With PBEsol on r2SCAN geometries, we obtain for V substituting for W in amorphous WN (averaged over the different sites) (remark: not checked against measurements; a learned potential made the glass; sites were chosen for an easy hop of the host's atom) an E_bind to an adjacent W vacancy (> 0 for attraction) of -0.22 eV, a barrier to jump into a neighbouring W vacancy of 0.73 eV and an E_a(vacancy hop) − E_a(W self-hop), from barrier difference minus vacancy binding of -0.24 eV.
Calculations on Al_W in a-W39Si23N38 (averaged over the different sites) with DFT (r2SCAN) (remark: not checked against measurements; a learned potential made the glass; some hops don't start from their lowest state; sites were chosen for an easy hop of the host's atom) yield an E_bind to an adjacent W vacancy (> 0 for attraction) of 0.00 eV, a barrier to jump into a neighbouring W vacancy of 0.45 eV and an E_a(vacancy hop) − E_a(W self-hop), from barrier difference minus vacancy binding of -1.02 eV.
Calculations on Ti on W's site in amorphous W2C (mean over sites) with DFT (r2SCAN) (remark: not checked against measurements; a learned potential made the glass; sites were chosen for an easy hop of the host's atom) yield an E_bind to an adjacent W vacancy (> 0 for attraction) of -0.06 eV, a barrier to jump into a neighbouring W vacancy of 0.54 eV and an E_a(vacancy hop) − E_a(W self-hop), from barrier difference minus vacancy binding of -0.39 eV.
Calculations on Mo_W in a-W2C (averaged over the different sites) with DFT (r2SCAN) (remark: not checked against measurements; a learned potential made the glass; sites were chosen for an easy hop of the host's atom) yield an E_bind to an adjacent W vacancy (> 0 for attraction) of 0.02 eV, a barrier to jump into a neighbouring W vacancy of 0.75 eV and an E_a(vacancy hop) − E_a(W self-hop), from barrier difference minus vacancy binding of -0.11 eV.
Calculations on Ge on W's site in amorphous WN (mean over sites) with DFT (r2SCAN) (remark: not checked against measurements; a learned potential made the glass; some hops don't start from their lowest state; only 2 sites gave a value; sites were chosen for an easy hop of the host's atom) yield an E_bind to an adjacent W vacancy (> 0 for attraction) of -0.21 eV and a barrier to jump into a neighbouring W vacancy of 0.60 eV.
Calculations on Rh_W in a-W2N (averaged over the different sites) with DFT (r2SCAN) (remark: not checked against measurements; a learned potential made the glass; sites were chosen for an easy hop of the host's atom) yield an E_bind to an adjacent W vacancy (> 0 for attraction) of 0.04 eV, a barrier to jump into a neighbouring W vacancy of 1.53 eV and an E_a(vacancy hop) − E_a(W self-hop), from barrier difference minus vacancy binding of -0.16 eV.
With PBEsol on r2SCAN geometries, we obtain for Na_W in a-W4N (averaged over the different sites) (remark: not checked against measurements; a learned potential made the glass; some hops differ from the host atom's; only 1 site gave a value; sites were chosen for an easy hop of the host's atom) an E_bind to an adjacent W vacancy (> 0 for attraction) of 1.50 eV.
With PBEsol on r2SCAN geometries, we obtain for Pd_W in a-WN (averaged over the different sites) (remark: not checked against measurements; a learned potential made the glass; some hops differ from the host atom's; sites were chosen for an easy hop of the host's atom) an E_bind to an adjacent W vacancy (> 0 for attraction) of -0.04 eV.
Calculations on Mo_W in a-Ru46W28N26 (averaged over the different sites) with PBEsol on r2SCAN geometries (remark: not checked against measurements; a learned potential made the glass; only 2 sites gave a value; sites were chosen for an easy hop of the host's atom) yield an E_bind to an adjacent W vacancy (> 0 for attraction) of -0.04 eV, a barrier to jump into a neighbouring W vacancy of 1.09 eV and an E_a(vacancy hop) − E_a(W self-hop), from barrier difference minus vacancy binding of -0.16 eV.
Calculations on Mo_W in a-W36Si14N50 (averaged over the different sites) with DFT (r2SCAN) (remark: not checked against measurements; a learned potential made the glass; some hops don't start from their lowest state; sites were chosen for an easy hop of the host's atom) yield an E_bind to an adjacent W vacancy (> 0 for attraction) of -0.14 eV, a barrier to jump into a neighbouring W vacancy of 1.21 eV and an E_a(vacancy hop) − E_a(W self-hop), from barrier difference minus vacancy binding of -0.12 eV.
Calculations on Rh_W in a-WSi2 (averaged over the different sites) with DFT (r2SCAN) (remark: not checked against measurements; a learned potential made the glass; sites were chosen for an easy hop of the host's atom) yield an E_bind to an adjacent W vacancy (> 0 for attraction) of 0.41 eV, a barrier to jump into a neighbouring W vacancy of 1.74 eV and an E_a(vacancy hop) − E_a(W self-hop), from barrier difference minus vacancy binding of -1.02 eV.
With RPBE on r2SCAN geometries, we obtain for K_W in a-W2N (averaged over the different sites) (remark: not checked against measurements; a learned potential made the glass; only 1 site gave a value; sites were chosen for an easy hop of the host's atom) an E_bind to an adjacent W vacancy (> 0 for attraction) of 1.59 eV.
With DFT (r2SCAN), we obtain for Nb on W's site in amorphous WN (mean over sites) (remark: not checked against measurements; a learned potential made the glass; sites were chosen for an easy hop of the host's atom) an E_bind to an adjacent W vacancy (> 0 for attraction) of -0.11 eV, a barrier to jump into a neighbouring W vacancy of 0.86 eV and an E_a(vacancy hop) − E_a(W self-hop), from barrier difference minus vacancy binding of -0.24 eV.
Calculations on Ir on W's site in amorphous W4N (mean over sites) with DFT (r2SCAN) (remark: not checked against measurements; a learned potential made the glass; sites were chosen for an easy hop of the host's atom) yield an E_bind to an adjacent W vacancy (> 0 for attraction) of 0.11 eV and an E_a(vacancy hop) − E_a(W self-hop), from barrier difference minus vacancy binding of 0.04 eV.
With RPBE on r2SCAN geometries, we obtain for Mg_W in a-W2N (averaged over the different sites) (remark: not checked against measurements; a learned potential made the glass; only 2 sites gave a value; sites were chosen for an easy hop of the host's atom) an E_bind to an adjacent W vacancy (> 0 for attraction) of 0.14 eV, a barrier to jump into a neighbouring W vacancy of 0.65 eV and an E_a(vacancy hop) − E_a(W self-hop), from barrier difference minus vacancy binding of -1.63 eV.
Calculations on Mo_W in a-W2N (averaged over the different sites) with PBEsol on r2SCAN geometries (remark: not checked against measurements; a learned potential made the glass; sites were chosen for an easy hop of the host's atom) yield an E_bind to an adjacent W vacancy (> 0 for attraction) of 0.02 eV, a barrier to jump into a neighbouring W vacancy of 1.41 eV and an E_a(vacancy hop) − E_a(W self-hop), from barrier difference minus vacancy binding of -0.20 eV.